Task: estimate the PBEsol result for the point defect As(O) in sinoite (Si2N2O) (1-in-6 replacement).
Answer: substitution energy 6.86 eV